First-principles data

With PBEsol+SOC, we obtain for rutile MoO2 (P42/mnm) a net magnetization of 0.61 μB per atom.
With DFT (PBEsol), we obtain for Ag2MnSnSe4 (I-42m) (on the lattice of Ag2CdSnSe4) a net magnetization of 0.61 μB per atom.